Relaxed structures from a DFT study of the reaction SiH3CH3* → SiH2CH3* + H* on Si-terminated Mo3Si(110) precovered with 5.9 I per nm²

They can include metastable forms and reference structures, such as a clean host or a free molecule. Learned potentials proposed many of the starting structures, and made any amorphous part.

A slab (I8Mo48Si24), relaxed in rev-vdW-DF2 with the first 32 atoms held:
80
Lattice="11.9807 0 0 -3.9936 11.2955 0 0 0 25" pbc="T T F"
Si 5.99 0 6
Si 9.984 1.412 6
Si 1.997 2.824 6
Si 5.99 4.236 6
Si -1.997 5.648 6
Si 1.997 7.06 6
Si 5.99 8.472 6
Si -1.997 9.884 6
Mo 0.499 0.706 6.865
Mo 3.494 0.706 6.865
Mo -0.499 3.53 6.865
Mo 8.486 3.53 6.865
Mo 4.493 6.354 6.865
Mo 7.488 6.354 6.865
Mo 0.499 9.178 6.865
Mo 3.494 9.178 6.865
Mo 7.987 0.706 7.729
Mo 5.99 2.118 7.729
Mo 3.994 3.53 7.729
Mo 1.997 4.942 7.729
Mo 0 6.354 7.729
Mo -1.997 7.766 7.729
Mo 7.987 9.178 7.729
Mo 5.99 10.589 7.729
Mo 1.498 2.118 8.594
Mo 10.483 2.118 8.594
Mo 6.489 4.942 8.594
Mo 9.485 4.942 8.594
Mo 2.496 7.766 8.594
Mo 5.491 7.766 8.594
Mo -1.498 10.589 8.594
Mo 1.498 10.589 8.594
Si 11.98 -0.001 9.427
Si 3.995 1.413 9.426
Si -0.003 4.22 9.441
Si 4.003 5.642 9.432
Si 7.978 7.065 9.432
Si 0.004 8.488 9.442
Si 7.977 2.809 9.46
Si 4.005 9.898 9.458
Mo 5.436 3.444 10.332
Mo 2.569 3.609 10.318
Mo 1.453 6.27 10.298
Mo -1.452 6.437 10.297
Mo -2.567 9.097 10.317
Mo 6.545 9.263 10.332
Mo 9.438 0.656 10.351
Mo 6.536 0.754 10.351
Mo 1.997 0.706 11.084
Mo -0.011 2.117 11.145
Mo 7.992 4.941 11.104
Mo 3.99 7.767 11.104
Mo 0.012 10.589 11.145
Mo 9.977 3.532 11.153
Mo 5.991 6.354 11.15
Mo 2.005 9.177 11.154
Mo 0.431 4.89 12.042
Mo -0.432 7.814 12.043
Mo 4.374 1.925 12.079
Mo 7.578 2.201 12.126
Mo 3.61 5.106 12.116
Mo 8.373 7.603 12.117
Mo 4.404 10.506 12.127
Mo 7.609 10.781 12.079
Si 1.966 2.881 12.671
Si 5.947 4.215 12.69
Si -1.954 5.679 12.713
Si 1.955 7.029 12.711
Si 6.035 8.493 12.69
Si -1.966 9.825 12.67
Si 6.004 0 12.87
Si 9.97 1.409 12.87
I 3.319 2.077 14.748
I -3.322 10.627 14.749
I 7.083 3.211 14.811
I 4.897 9.491 14.812
I 3.199 5.984 14.852
I 8.776 6.72 14.855
I 10.545 2.211 15.299
I 1.435 10.493 15.298
